First-principles data

## cubic V3Fe intermetallic in Pm-3n, No. 223, Al(Fe) center, 1/8 substitution
r2SCAN meta-GGA results
density of states within about 0.4 eV of the Fermi level: 0.814 states/eV per atom

## tetragonal scandium ruthenium germanide (ScRu2Ge2) in I4/mmm, No. 139, V(Ru)× center, 25-atom cell, chemical potentials of the pure elements
HSE06 hybrid DFT results
remark: doubtful: it includes the strain energy of another functional's geometry
formation energy: 1.56 eV

## tetragonal Zn5S2Te3 (100) in I-4m2, No. 119, 4.1-Å-thick slab
HSE06 hybrid DFT results
calculated smallest direct gap: 2.575 eV

## triclinic silver pyrosulfate (Ag2S2O7) in P-1, No. 2
DFT-LDA results
calculated widest gap near the Fermi level: 1.891 eV
calculated gap between filled and empty levels: 1.891 eV

## cubic rhodium bismuth sulfide (Rh3Bi2S2) in I213, No. 199, S(Rh)× center, 28-atom supercell
r2SCAN meta-GGA results
largest shift of a host atom: 0.475 Å

## tetragonal TiTa2W5 intermetallic in I4/mmm, No. 139, V(Ti)× center, 32-atom cell, chemical potentials of the pure elements
r2SCAN+SOC results
remark: doubtful: it includes the strain energy of another functional's geometry
formation energy: 4.32 eV

## tetragonal calcium manganese antimonide (CaMnSb2) in P4/nmm, No. 129, (101) face, 7.9-Å-thick slab
r2SCAN meta-GGA results
remark: not the ground state; doubtful: it includes the strain energy of another functional's geometry
surface energy: 0.73 J/m²

## triclinic YPSe4 in P-1, No. 2
r2SCAN+D3(BJ) results
lattice constant a: 6.673 Å
lattice constant b: 6.858 Å
lattice constant c: 7.131 Å

## monoclinic CdGa6N2P5 in C2, No. 5, long dopant–dopant distance
r2SCAN meta-GGA results
remark: doubtful: the reference from which the result counts may be unsound
interaction energy of the pair (negative for attraction): -0.183 eV

## monoclinic Ga4Al2P3Sb3 in Cm, No. 8, Ge(Al) center (next to 2 P and 2 Sb), 1/6 substitution
PET-OMAD-S (machine-learned potential) results
substitution energy: 1.02 eV

## rhombohedral Sc2AsSb in R-3m, No. 166, Te(Sb) center, 1/7 substitution
LAK results
density of states within about 0.4 eV of the Fermi level: 0.185 states/eV per atom

## orthorhombic Ga6P3As2Sb in Pmm2, No. 25
HSE06 hybrid DFT results
calculated widest gap near the Fermi level: 1.403 eV
calculated gap between filled and empty levels: 1.403 eV

## trigonal lithium niobate, As(Li) center, 1/8 substitution
PBE0-1/3 results
remark: doubtful: the moment doesn't fit the electron count, so bands are partly filled on this k-mesh
calculated widest gap near the Fermi level: 3.449 eV
calculated gap between filled and empty levels: 0.000 eV
net spin moment of the cell: 0.750 μB
largest spin moment on one atom: 0.171 μB
experiment: undoped LiNbO3 (R3c): optical gap 3.7 eV (298 K)

## tetragonal Sc3ZrGa12 intermetallic in P4/mmm, No. 123, V(Ga)× center (site 3 of 5), 32-atom supercell
r2SCAN meta-GGA results
mean outward shift of the defect site's first shell of neighbours: -0.049 Å
largest shift of a host atom: 0.171 Å

## tetragonal Ti2Ni intermetallic in I4/mcm, No. 140, (101) face, 13.2-Å-thick slab
DFT-LDA results
work function: 3.81 eV

## rhombohedral Cd2Zn5S5Se2 in R3m, No. 160, Sb(Se) center (next to 1 Cd and 3 Zn), 25% Sb substitution
r2SCAN meta-GGA results
lattice constant a: 3.951 Å
lattice constant c: 69.40 Å
mean distance from the doped site to its 4 nearest neighbours: 2.680 Å
change in volume per atom: 1.308 %